Li₄Te₄Th [P3̄m1, #164] was studied in r2SCAN+D4 with the gap of HSE06, with independent particles, where its k_film(248 nm) equals 0.87 and its refractive index n of the film at 248 nm equals 2.97.